{"compound": "tetragonal ordered AgIn₀.₅Al₀.₅Te₂", "space_group": "I4̄, #82", "method": "r²SCAN", "lattice parameter a [Å]": 6.446, "lattice constant c [Å]": 12.47}
{"compound": "tetragonal YMnPt₆", "space_group": "P4/mmm, #123", "method": "PBEsol", "lattice parameter a [Å]": 3.971, "lattice constant c [Å]": 7.958}